{"formula": "(1 0 0)-oriented orthorhombic PtNi3Al4 surface", "sg": "Cmmm", "case": "film thickness 11.6 Å", "xc": "GGA-PBEsol", "work function Φ [eV]": 4.37}
{"formula": "InAs", "case": "(110) film, about 9 Å thick, with phosphorus in place of the outermost arsenic", "xc": "PBE+D4", "theoretical VBM–CBM gap [eV]": 0.92}